Simulation summary

Tl3InS2 (P31m) was studied in r2SCAN+rVV10, where its bulk elastic modulus equals 24 GPa. Within DFT-HSE06, AlSb3O6 (Cmc2_1) is found to have a cell volume per atom of 16.5 Å^3/atom.